Computed values

clean, distorted cubic TaN(100) surface, C atom (bonded to 3 H and C; one of 2 alike) of intact adsorbed acetylacetone (enol), adsorbed at a surface density of 0.65 × 10¹⁴ per cm² | RPBE ΔSCF on r2SCAN+rVV10 geometries (remark: not checked against measurements; the thin slab distorts; the surface is metastable, as it has a lower form; the slab is probably too thin, so it may be 0.4 eV off; at best metastable, as a reacted form is lower) | core-level C 1s binding-energy shift (relative to C bonded to 3 H and C in gaseous Hacac, 1.49 Å from its heavy neighbour, after adding the adsorbate-free surface's work function): -2.63 eV
ruthenium (0001) bearing a complete H adlayer in the fcc positions, C atom (in C6H19N2Si, which has no bond to the surface; bonded to 3 H and N; C-N 1.49 Å; one of 3 alike) of reacted SiMe2(NMe2)2 (turned into C6H19N2Si (with H from the slab, with no bond to the surface)), adsorbed at a surface density of 0.99 × 10¹⁴ per cm² | r2SCAN ΔSCF on r2SCAN+rVV10 geometries (remark: not checked against measurements; other products may be lower; the hole is probably overscreened in this small cell; a charge-transfer final state, so the main line may lie higher) | E_B(C 1s) + Φ(adsorbate-free surface) − E_B(C 1s, C bonded to 3 H and N in SiMe2(NMe2)2 gas): 1.28 eV | final-state (screening) part of the C 1s shift (relative to C bonded to 3 H and N in gaseous SiMe2(NMe2)2, after adding the adsorbate-free surface's work function): -1.65 eV
adsorbate-free Mo (110) facet, C atom (in C2H6Ga; bonded to 3 H and Ga) of the adsorbed product of the step GaMe3 → GaMe2* + Me*, adsorbed at a surface density of 0.89 × 10¹⁴ per cm² | PBEsol ΔSCF on r2SCAN+rVV10 geometries (remark: not checked against measurements; the product may have lower forms) | shift in carbon 1s binding energy from that of carbon bonded to 3 H and Ga in trimethylgallium vapour, on adding the work function of the surface without the adsorbate: -1.41 eV
SiO2 (amorphous, Si-CH3 coverage 4.1 nm⁻²), C atom (in C4H8O; bonded to 3 H and C) of reacted butanal (turned into C5H11O (with CH3 from the slab, on Si)), adsorbed at a surface density of 0.69 × 10¹⁴ per cm² | r2SCAN ΔSCF on r2SCAN+rVV10 geometries (remark: not checked against measurements; one small patch, and a learned potential made the glass; other products may be lower) | core-level C 1s binding-energy shift (relative to C bonded to 3 H and C in gaseous butanal): -1.06 eV | initial-state part of the C 1s shift (relative to C bonded to 3 H and C in gaseous butanal): -0.46 eV | final-state (screening) part of the C 1s shift (relative to C bonded to 3 H and C in gaseous butanal): -0.60 eV
hydroxylated α-Al2O3 (0001) facet with bridge-bonded OH at a surface concentration of 15.3/nm², C atom (in C2F3O2; bonded to 3 F and C) of the adsorbed product of the step OH* + CF3COOH → O2CCF3* + H2O, adsorbed at a surface density of 0.73 × 10¹⁴ per cm² | HSE06 ΔSCF on r2SCAN+rVV10 geometries (remark: not checked against measurements; the product may have lower forms) | C 1s binding energy shift relative to C bonded to 3 F and C in gas-phase CF3COOH: -2.29 eV
monoclinic HfO2(-111) fluorinated to 18.3 F atoms/nm², C atom (bonded to 2 H, O and C) of intact adsorbed EtOH, adsorbed at a surface density of 0.76 × 10¹⁴ per cm² | r2SCAN ΔSCF on r2SCAN+rVV10 geometries (remark: not checked against measurements; the surface is metastable, as it has a lower form; a bond of the surface opens) | core-level C 1s binding-energy shift (relative to C bonded to 2 H, O and C in gaseous EtOH): 0.53 eV | initial-state part of the C 1s shift (relative to C bonded to 2 H, O and C in gaseous EtOH): 1.73 eV | final-state (screening) part of the C 1s shift (relative to C bonded to 2 H, O and C in gaseous EtOH): -1.20 eV
bare RuAl(110), C atom (bonded to 2 H, C and Ru; one of 2 alike) of intact adsorbed tricarbonyl(2,3-dimethylbutadiene)ruthenium, coverage 1.00 per nm² | r2SCAN ΔSCF on r2SCAN+rVV10 geometries (remark: not checked against measurements; at best metastable, as a reacted form is lower) | core-level C 1s binding-energy shift (relative to C bonded to 2 H, C and Ru in gaseous Ru(dmbd)(CO)3, after adding the adsorbate-free surface's work function): -1.43 eV | initial-state part of the C 1s shift (relative to C bonded to 2 H, C and Ru in gaseous Ru(dmbd)(CO)3, after adding the adsorbate-free surface's work function): 0.56 eV | final-state (screening) part of the C 1s shift (relative to C bonded to 2 H, C and Ru in gaseous Ru(dmbd)(CO)3, after adding the adsorbate-free surface's work function): -1.99 eV
adsorbate-free Cu (111) facet, C atom (in C6H15InN; bonded to 2 H, N and C) of reacted (3-dimethylaminopropyl)dimethylindium (split into C6H15InN (on Cu) and CH3 (on Cu)), adsorbed at a surface density of 1.14 × 10¹⁴ per cm² | PBEsol ΔSCF on r2SCAN+rVV10 geometries (remark: not checked against measurements; other products may be lower) | core-level C 1s binding-energy shift (relative to C bonded to 2 H, N and C in gaseous InMe2(dmp), after adding the adsorbate-free surface's work function): -0.84 eV